r2SCAN and r2SCAN+rVV10 run on UB2O6 [C2/c] finished: electronic permittivity = 3.21, ionic permittivity = 3.67, refractive index = 1.79, birefringence = 0.192, reflectance below the gap = 0.080, electronic polarisability = 11.3 Å³ per formula unit
r2SCAN+U and HSE06 run on CrSbF4 [Pmn21] finished: electronic permittivity = 4.07, ionic permittivity = 4.82, refractive index = 2.02, birefringence = 0.511, reflectance below the gap = 0.114, electronic polarisability = 12.3 Å³ per formula unit